Simulation summary

the reaction MoF* → Mo* + F* on Mo/Si-terminated tetragonal MoSi2(110); harmonic transition-state theory on RPBE//rev-vdW-DF2; log10(kf/s⁻¹) at 200 °C 0.3; log10(kf/s⁻¹) at 300 °C 2.4; log10(kf/s⁻¹) at 400 °C 3.9; log₁₀(k_−1/s⁻¹), reverse step, per site with θ = 1 for each reacting adsorbate, T = 300 °C 11.0
the reaction NBN* → BN* + N* on Mo(110); harmonic transition-state theory on RPBE//rev-vdW-DF2; log10(kf/s⁻¹) at 200 °C 3.4; log10(kf/s⁻¹) at 300 °C 5.1; log10(kf/s⁻¹) at 400 °C 6.4; log₁₀(k_−1/s⁻¹), reverse step, per site with θ = 1 for each reacting adsorbate, T = 300 °C 2.3
reaction Rh(acac)(cod)* → Rh(acac)* + cod* on Rh(111) precovered with 2.5 CH3 per nm², 1.57 nm² cell, acac: acetylacetonate, cod: 1,5-cyclooctadiene; harmonic transition-state theory on optB88-vdW//rev-vdW-DF2 (remark: the same calculation in rev-vdW-DF2 missed its lab check on clean surfaces' barriers; the layer rearranges into a higher form than its reference, and a lower one may exist; the search may have missed a lower arrangement of the layer; DFT didn't follow the whole path; may be too fast, as any rise to the separated fragments isn't counted); log10(kf/s⁻¹) at 200 °C -2.0; log10(kf/s⁻¹) at 300 °C 0.8; log10(kf/s⁻¹) at 400 °C 2.8
the reaction CH3C(C)CHC(CH)CH3* → CH3C(CH)CHC(C)CH2* + H* on Ru(10-15); harmonic transition-state theory on r2SCAN+rVV10//rev-vdW-DF2 (remark: the same calculation in rev-vdW-DF2 missed its lab check on barriers); log10(kf/s⁻¹) at 200 °C 12.6; log10(kf/s⁻¹) at 300 °C 12.7; log10(kf/s⁻¹) at 400 °C 12.7; log₁₀(k_−1/s⁻¹), reverse step, per site with θ = 1 for each reacting adsorbate, T = 300 °C 9.9
breakdown of CH2NH already adsorbed on Al/Ni-terminated NiAl(110) into CH2* and NH*; harmonic transition-state theory on rev-vdW-DF2 (remark: this method missed its lab check on barriers); log10(kf/s⁻¹) at 200 °C 3.7; log10(kf/s⁻¹) at 300 °C 5.5; log10(kf/s⁻¹) at 400 °C 6.7; log₁₀(k_−1/s⁻¹), reverse step, per site with θ = 1 for each reacting adsorbate, T = 300 °C 3.4; log10 γ at 300 °C, γ = reaction probability per gas-surface collision -2.5
the reaction RuCl4* + Al* → RuCl3* + AlCl* on Al-terminated RuAl(100); harmonic transition-state theory on optB88-vdW//rev-vdW-DF2 (remark: the same calculation in rev-vdW-DF2 missed its lab check on barriers; the saddle is only one stage's, and another may be higher; DFT didn't follow the whole path); log10 of the forward reaction rate per site in s⁻¹ at unit coverages and 200 °C 8.8; log10 of the forward reaction rate per site in s⁻¹ at unit coverages and 300 °C 9.4; log10 of the forward reaction rate per site in s⁻¹ at unit coverages and 400 °C 9.9
IrH(CO)(ads) → IrH(ads) + CO(ads) on Ir(111); harmonic transition-state theory on rev-vdW-DF2 (remark: this method missed its lab check on barriers); log10(kf/s⁻¹) at 200 °C 8.2; log10(kf/s⁻¹) at 300 °C 9.0; log10(kf/s⁻¹) at 400 °C 9.5; log₁₀(k_−1/s⁻¹), reverse step, per site with θ = 1 for each reacting adsorbate, T = 300 °C 10.4
dissociation of adsorbed BH2OC(CF3)(CHC(CF3)(O)) into adsorbed BHOC(CF3)(CHC(CF3)(O)) and an adsorbed H atom on the (111) surface of Cu; harmonic transition-state theory on RPBE//rev-vdW-DF2 (remark: the reactant is unbound in this method, so this means little); log10(kf/s⁻¹) at 200 °C 9.8; log10(kf/s⁻¹) at 300 °C 10.5; log10(kf/s⁻¹) at 400 °C 10.9
the reaction cyclo[CCHCHCHCH]* → cyclo[CCCHCHCH]* + H* on Al/Sc-terminated Al3Sc(111) precovered with 13.8 Al per nm², 1.16 nm² cell; harmonic transition-state theory on rev-vdW-DF2 (remark: this method missed its lab check on clean surfaces' barriers); log10(kf/s⁻¹) at 200 °C 4.0; log10(kf/s⁻¹) at 300 °C 5.6; log10(kf/s⁻¹) at 400 °C 6.8
CNC(CH3)NC* → CNC(CH2)NC* + H* on Co(0001); harmonic transition-state theory on optB88-vdW//rev-vdW-DF2 (remark: the same calculation in rev-vdW-DF2 missed its lab check on barriers); log10(kf/s⁻¹) at 200 °C -3.3; log10(kf/s⁻¹) at 300 °C -0.7; log10(kf/s⁻¹) at 400 °C 1.1; log₁₀(k_−1/s⁻¹), reverse step, per site with θ = 1 for each reacting adsorbate, T = 300 °C 4.3